First-principles data

r²SCAN+U gives BaMo(PO4)2 (space group P-3) a magnetic moment per atom of 0.17 μB/atom. r²SCAN+U+rVV10 gives CsHgMoCl6 (space group P312) a magnetic moment per atom of 0.00 μB/atom. DFT-r2SCAN gives Zr5CoZn4 (space group P4/mmm) a magnetic moment per atom of 0.14 μB/atom. DFT-r2SCAN gives HfFePt2 (space group P4/mmm) a magnetic moment per atom of 0.53 μB/atom.